wurtzite AlN in P63mc, Sc on Al's site next to a vacancy of Al, charge -2, spin 1/2, about C1 symmetry, nucleus: Al with 4 N at 1.87 to 1.90 Å, 1.87 Å from the atom with the most spin, the higher in isotropic coupling's size of 2 such
functional: hybrid DFT (HSE06)
aluminum-27 nuclear quadrupole coupling eQV_zz/h: 3.87 MHz
EFG asymmetry parameter η: 0.79
spin density integrated over the atom's Voronoi cell: 0.001 electrons
local s-channel spin population (PAW-sphere projection): -0.003 electrons
l = 1 component of the spin population in the atom's PAW sphere: -0.005 electrons
d-orbital spin population in the atom's PAW sphere: 0.005 electrons

alpha-Al2O3, Pb_{Al} defect, charge 0, spin 1/2, about C3 symmetry, nucleus: Al with 6 O at 1.83 to 2.01 Å, 3.37 Å from the atom with the most spin, mean of 3 alike
functional: PBEsol on HSE06 geometries
aluminum-27 nuclear quadrupole coupling eQV_zz/h: -5.99 MHz
spin density integrated over the atom's Voronoi cell: 0.000 electrons